First-principles data

[r2SCAN with HSE06 band edges] Ba2LaSbO6 (R-3, no. 148), lanthanum-on-barium antisite defect, at the chemical potential limit most favorable to the defect (remark: further charges may be stable): formation energy with Fermi level at valence band top (charge +1) = -2.24 eV, formation energy with Fermi level at valence band top (charge -1) = 6.41 eV
[r2SCAN+U+rVV10] Mn(CO3)(O2) (P1, no. 1): elastic constant (C44) = 8.1 GPa, elastic constant (C55) = 9.4 GPa, elastic constant (C66) = 28.6 GPa, elastic constant (C14) = -2.6 GPa, elastic constant (C15) = 1.1 GPa, elastic constant (C16) = -5.7 GPa
[r2SCAN with spin–orbit coupling] dichromium carbide (Pnnm, no. 58): orbital moments (spins along c, Cr) = -0.010 μB, orbital moments (spins along a, Cr) = -0.008 μB
[r²SCAN] strontium yttrium fluoride Sr7Y6F31 (R3, no. 146): energy above hull = 11 meV/atom, cohesive energy = 5.81 eV/atom, density = 4.88 g/cm³
[r2SCAN+rVV10] Y8IrGe3Te4 (R-3m, no. 166): field gradient Vzz (Ir) = -2.39 ×10²¹ V/m², field gradient's asymmetry (Ir) = 0.00, quadrupole coupling size (Ir) = 47.2 MHz, highest NQR line (Ir) = 23.6 MHz
[r²SCAN] Y4C2P (Cmcm, no. 63): formation energy = -0.85 eV per atom
[r2SCAN with HSE06 band edges] ordered Hf0.5Zr0.5O2 (P-4m2, no. 115), nitrogen replacing oxygen, Wyckoff site 2g, x = 0, y = 0.5, z = 0.7, growth conditions minimizing the defect's E_form (remark: further charges may be stable): formation energy with Fermi level at valence band top (charge +1) = -0.29 eV
[r²SCAN] Sr2Ga (Cmcm): net magnetic moment = 0.00 μB per atom
[r²SCAN] yttrium indium silicide Y5InSi2 (I4/mcm, no. 140): volume = 26.2 Å³ per atom
[r²SCAN] Ca-Pt-Au compound Ca3Pt2Au (Cmmm, no. 65), 197Au Mössbauer spectroscopy: quadrupole splitting (Au) = -0.16 mm/s, field gradient Vzz (Au) = -1.47 ×10²¹ V/m², field gradient's asymmetry (Au) = 0.40
[DD-RSH-CAM] SrLaAuSe2S (Cmcm), S vacancy (remark: further charges may be stable): transition level above valence band (+2/0) = 0.66 eV, transition level below conduction band (+2/0) = 1.68 eV, transition level above valence band (0/-2) = 2.20 eV, transition level below conduction band (0/-2) = 0.14 eV
[r²SCAN] strontium zinc rhodium oxide Sr2ZnRhO6 (P21/c, no. 14): rms displacement along one axis at 0 K (Sr) = 0.042 Å, rms displacement along one axis at 0 K (Zn) = 0.041 Å, rms displacement along one axis at 0 K (Rh) = 0.031 Å, rms displacement along one axis at 0 K (O) = 0.061 Å
[r2SCAN with spin–orbit coupling] Mn-Co-Ni compound MnCoNi14 (Amm2, no. 38): magnetic anisotropy constant = 0.026 MJ/m³, magnetic anisotropy energy = 0.0017 meV per magnetic atom
[r²SCAN] SrTaAsO6 (P312): rms displacement at 298 K (O, c) = 0.092 Å, rms displacement at 298 K (O, perpendicular to c) = 0.084 Å
[r²SCAN] Y8Pd2Au (C2/m): field gradient Vzz (Au) = -5.35 ×10²¹ V/m², field gradient's asymmetry (Au) = 0.99
[r2SCAN+rVV10] InF3(10-14) covered by AlSb(110): interface dipole = -0.38 eV